Simulation summary

K$_2$SeS$_4$ (space group Pnma, No. 62); DFT-HSE06; calculated smallest direct gap 2.48 eV